Within r2SCAN, aluminum substituting for scandium at the Σ3 (112)[1-10] symmetric tilt grain boundary in L1_2 Al3Sc (substituting for Sc on the boundary plane, one antisite atom per 1.64 nm²) (remark: not checked against measurements) is found to have an energy change on moving the solute from a substitutional site in bulk Al3Sc to the segregation site of -1.23 eV.